Simulation summary

Calculations on As substituting for N in wurtzite AlN in P6_3mc (most stable configuration of each charge state) with DFT-HSE06 (remark: the spin is unsure; not checked against measurements) yield a thermodynamic transition level ε(+2/+1) relative to the valence band maximum at a hydrostatic volumetric strain of -1.5% of 0.599 eV, a thermodynamic transition level ε(+2/+1) relative to the valence band maximum at a hydrostatic volumetric strain of +1.5% of 0.578 eV, a Fermi level above EV at which the stable charge state changes between +2 and +1, with +2% biaxial strain in the (001) plane of 0.341 eV, a defect level E(+2/+1) − Ev in the most stable orientation, uniaxially stressed along [100] to -1% strain of 0.692 eV and a defect level E(+2/+1) − Ev in the most stable orientation, uniaxially stressed along [100] to +1% strain of 0.578 eV.
With DFT-HSE06, we obtain for Y substituting for Si in 4H-SiC in P6_3mc (most stable configuration of each charge state) (remark: not checked against measurements) a thermodynamic transition level ε(0/-1) relative to the valence band maximum at a hydrostatic volumetric strain of -1.5% of 0.822 eV, a thermodynamic transition level ε(0/-1) relative to the valence band maximum at a hydrostatic volumetric strain of +1.5% of 0.780 eV, a Fermi level above EV at which the stable charge state changes between 0 and -1, with -2% biaxial strain in the (001) plane of 0.767 eV, a Fermi level above EV at which the stable charge state changes between 0 and -1, with +2% biaxial strain in the (001) plane of 0.650 eV, a defect level E(0/-1) − Ev in the most stable orientation, uniaxially stressed along [100] to -1% strain of 0.753 eV and a defect level E(0/-1) − Ev in the most stable orientation, uniaxially stressed along [100] to +1% strain of 0.762 eV.